Computed values

Q: What does PET-MAD-S 1.6 (machine-learned potential) give for TiTaNbRu3 in P4mm?
A: The shear modulus (Hill average) is 64.57 GPa, the Young's modulus (Hill average) is 173.1 GPa, the elastic constant C11 is 259.1 GPa, the elastic constant C12 is 121.2 GPa, the elastic constant C13 is 155.7 GPa and the elastic constant C33 is 241.5 GPa.

Task: estimate the PBEsol0 result for tetragonal Ag2HgBr4 (silver tetrabromomercurate(II)) in I-4, #82.
Answer: shear modulus (Hill average) 4.17 GPa, Young's modulus (Hill average) 11.24 GPa, elastic constant C11 16.06 GPa, elastic constant C12 12.69 GPa, elastic constant C13 10.04 GPa and elastic constant C33 13.62 GPa

Task: estimate the rVV10 result for SnZrBr6 in C2/m.
Answer: shear modulus (Hill average) 9.50 GPa, Young's modulus (Hill average) 24.70 GPa and Poisson's ratio (Hill average) 0.299

Task: estimate the MACE-MPA-0 (machine-learned potential) result for La4AsN3 in Pm-3m.
Answer: shear modulus (Hill average) 55.86 GPa, Young's modulus (Hill average) 140.4 GPa, highest zone-centre vibration of the computed cell 257.5 cm⁻¹, Poisson's ratio (Hill average) 0.256, longitudinal speed of sound in a polycrystal 5.129 km/s and transverse speed of sound in a polycrystal 2.936 km/s

Q: What does PBEsol give for trigonal Ca-Ag-Zn compound Ca2Ag6Zn in P-3m1, #164?
A: The shear modulus (Hill average) is 16.93 GPa, the Young's modulus (Hill average) is 47.20 GPa, the elastic constant C11 is 104.5 GPa, the elastic constant C12 is 54.03 GPa, the elastic constant C13 is 64.01 GPa and the elastic constant C33 is 94.57 GPa.

Task: estimate the SevenNet-0 (machine-learned potential) result for hexagonal Y-Ni-Pt-Ag compound Y6NiPt3Ag6 in P-6, #174.
Answer: shear modulus (Hill average) 21.41 GPa, Young's modulus (Hill average) 59.02 GPa, highest zone-centre vibration of the computed cell 169.2 cm⁻¹, energy of mixing from Y3Pt2Ag3 and Y3Ni2Ag3 in the P-62m structure 0.901 meV/atom, Poisson's ratio (Hill average) 0.378 and longitudinal speed of sound in a polycrystal 3.563 km/s

Task: estimate the PET-OMat-S (machine-learned potential) result for monoclinic GaAl2Ir3Sr3Ba3 in Cm, #8.
Answer: shear modulus (Hill average) 8.35 GPa, Young's modulus (Hill average) 22.23 GPa, highest zone-centre vibration of the computed cell 320.9 cm⁻¹, energy of mixing from BaSrIrGa and BaSrIrAl in the R3m structure -1.828 meV/atom, Poisson's ratio (Hill average) 0.331 and longitudinal speed of sound in a polycrystal 2.454 km/s

Task: estimate the EAM (force field) result for Cu2Pt3Ag4 in Imm2.
Answer: shear modulus (Hill average) 52.98 GPa, Young's modulus (Hill average) 143.0 GPa, highest zone-centre vibration of the computed cell 193.6 cm⁻¹, energy of mixing from Pt5Ag4 and Cu5Ag4 in the I4/mmm structure -14.82 meV/atom, Poisson's ratio (Hill average) 0.349 and longitudinal speed of sound in a polycrystal 4.003 km/s

Task: estimate the PET-OMat-S (machine-learned potential) result for tetragonal Ir-Pd-Zn compound IrPd2Zn5 in I4/mmm, #139.
Answer: shear modulus (Hill average) 49.10 GPa, Young's modulus (Hill average) 131.9 GPa, elastic constant C11 190.1 GPa, elastic constant C12 110.9 GPa, elastic constant C13 122.8 GPa and elastic constant C33 169.1 GPa

Q: What does PBEsol give for Tl3In2I5 in C2/m?
A: The shear modulus (Hill average) is 7.30 GPa, the Young's modulus (Hill average) is 19.29 GPa, the Poisson's ratio (Hill average) is 0.321, the longitudinal speed of sound in a polycrystal is 2.131 km/s and the transverse speed of sound in a polycrystal is 1.094 km/s.

Q: What does MACE-MPA-0 (machine-learned potential) give for tetragonal yttrium tin sulfide (Y5SnS4) in I4/m, #87?
A: The shear modulus (Hill average) is 45.97 GPa, the Young's modulus (Hill average) is 115.1 GPa, the elastic constant C11 is 176.2 GPa, the elastic constant C12 is 40.62 GPa, the elastic constant C13 is 19.15 GPa and the elastic constant C33 is 185.5 GPa.

Q: What does HSE06 give for cubic Sr2NaO6At in Fm-3m, #225?
A: The shear modulus (Hill average) is 48.99 GPa, the Young's modulus (Hill average) is 123.2 GPa, the elastic constant C11 is 173.9 GPa, the elastic constant C12 is 40.19 GPa, the elastic constant C44 is 39.71 GPa and the Poisson's ratio (Hill average) is 0.258.

Q: What does SevenNet-l3i5 (machine-learned potential) give for monoclinic Mg-Pd-Ag-Au compound Mg2Pd5Ag4Au in Cm, #8?
A: The shear modulus (Hill average) is 32.47 GPa, the Young's modulus (Hill average) is 88.64 GPa, the highest zone-centre vibration of the computed cell is 233.0 cm⁻¹, the energy of mixing from Mg2Pd5Au5 and Mg2Pd5Ag5 in the C2/m structure is -6.945 meV/atom, the Poisson's ratio (Hill average) is 0.365 and the longitudinal speed of sound in a polycrystal is 3.912 km/s.

Q: What does PET-OMat-S (machine-learned potential) give for Ti2NbCu12 in I4/m?
A: The shear modulus (Hill average) is 38.68 GPa, the Young's modulus (Hill average) is 106.2 GPa, the elastic constant C11 is 179.0 GPa, the elastic constant C12 is 119.5 GPa, the elastic constant C13 is 118.8 GPa and the elastic constant C33 is 178.1 GPa.

Q: What does PET-OMat-S (machine-learned potential) give for orthorhombic Ti-Rh-Au compound TiRh3Au5 in Imm2, #44?
A: The shear modulus (Hill average) is 48.67 GPa, the Young's modulus (Hill average) is 132.7 GPa, the highest zone-centre vibration of the computed cell is 218.6 cm⁻¹, the energy of mixing from TiRh8 and TiAu8 in the I4/mmm structure is 16.05 meV/atom, the Poisson's ratio (Hill average) is 0.363 and the longitudinal speed of sound in a polycrystal is 3.863 km/s.

Task: estimate the PET-MAD-S 1.6 (machine-learned potential) result for monoclinic ZnSr2NAs in P2_1/m, #11.
Answer: shear modulus (Hill average) 34.24 GPa, Young's modulus (Hill average) 84.69 GPa, Poisson's ratio (Hill average) 0.237, longitudinal speed of sound in a polycrystal 4.528 km/s, transverse speed of sound in a polycrystal 2.659 km/s and elastic Debye temperature 310.4 K